Q: What does harmonic transition-state theory on optB88-vdW//rev-vdW-DF2 give for the elementary step CH3CH2CH2* + * → CH3CH2CH* + H* on Ru(0001) (remark: the same calculation in rev-vdW-DF2 missed its lab check on barriers)?
A: The log10 of the forward rate coefficient in s⁻¹ at 200 °C is 11.3, the log10 of the forward rate coefficient in s⁻¹ at 300 °C is 11.7, the log10 of the forward rate coefficient in s⁻¹ at 400 °C is 11.9 and the log10(k_rev/s⁻¹) at 300 °C, per site at unit coverages is 6.6.

Q: What does harmonic transition-state theory on RPBE//rev-vdW-DF2 give for the elementary step CH3N* + * → CH3* + N* on Mo(321)?
A: The log10 of the forward rate coefficient in s⁻¹ at 200 °C is -4.3, the log10 of the forward rate coefficient in s⁻¹ at 300 °C is -1.3, the log10 of the forward rate coefficient in s⁻¹ at 400 °C is 0.8 and the log10(k_rev/s⁻¹) at 300 °C, per site at unit coverages is -8.0.

Q: What does harmonic transition-state theory on rev-vdW-DF2 give for Rh(CH2CHCH2)2(CH2CHCH)* dissociation into Rh(CH2CHCH2)2* and CH2CHCH* on Rh(211) (remark: this method missed its lab check on barriers; the saddle is mainly another motion than the bond's breaking)?
A: The log10 of the forward rate coefficient in s⁻¹ at 200 °C is 11.3, the log10 of the forward rate coefficient in s⁻¹ at 300 °C is 11.6, the log10 of the forward rate coefficient in s⁻¹ at 400 °C is 11.8 and the log10(k_rev/s⁻¹) at 300 °C, per site at unit coverages is 7.4.

Q: What does harmonic transition-state theory on rev-vdW-DF2 give for the elementary step CH3CH2CHCH2* + * → CH3CHCHCH2* + H* on Ir(211) (remark: this method missed its lab check on barriers)?
A: The log10 of the forward rate coefficient in s⁻¹ at 200 °C is 11.7, the log10 of the forward rate coefficient in s⁻¹ at 300 °C is 11.9, the log10 of the forward rate coefficient in s⁻¹ at 400 °C is 12.0, the log10(k_rev/s⁻¹) at 300 °C, per site at unit coverages is 3.7 and the log10 γ at 300 °C, γ = reaction probability per gas-surface collision is 0.0.